Computed values

1. UCoGa5 [P4/mmm]: r²SCAN lowest optical phonon frequency at Γ (imaginary shown as negative) 103.9 cm^-1
2. Mg2HgSe2Te [Cmc21]: HSE06 volume 29.3 A^3/atom
3. B2 MnPd [Pm-3m]: HSE06 (remark: not the ground state) average DOS within approximately ±0.2 eV of the Fermi level 0.391 states/eV per atom, degree of spin polarisation around E_F -27.88 %, highest spin magnetic moment among all atomic sites 4.496 μ_B [lab value: MnPd (CuAuI type, P4/mmm): ordered moment = 4.4 μB (for Mn, 298 K, neutron diffraction)]
4. Al4GeSb2Se [I-42m]: r²SCAN elastic constant C13 41.99 GPa, elastic constant C33 90.24 GPa, elastic constant C44 42.37 GPa, VRH Poisson's ratio 0.257, longitudinal sound speed in the polycrystalline material 5.110 km/s, isotropic aggregate V_S 2.921 km/s
5. C7H6FN3O4S2 [P1], +1.2% (001) biaxial strain: HSE06+D3 (remark: doubtful) electron band mass 6.52 m₀
6. Ga2O3 [C2/m]: PET-MAD-S 1.6 (machine-learned potential) volume 11.0 A^3/atom
7. ZrTeSe4 [C2/m], +1.5% (100) biaxial strain: r2SCAN+D3(BJ) hole eff. mass (directional harmonic avg.) 0.170 m₀, E_strain 4.311 meV per atom, half-trace of the in-plane stress tensor (compression negative) 1.718 GPa
8. LuPd5Al4 [P4/mmm]: r2SCAN+SOC volume 15.2 A^3/atom
9. LaCo12 [I4/mmm]: r²SCAN formation enthalpy 0.00 eV/atom
10. CdMnTe2 [R3m]: r²SCAN (remark: not the ground state) highest spin magnetic moment among all atomic sites 4.445 μ_B
11. HfZrSiGe [P21/m]: optB88-vdW volume 18.2 A^3/atom
12. Hf2PtGe [P21/m]: HSE06 formation enthalpy -0.99 eV/atom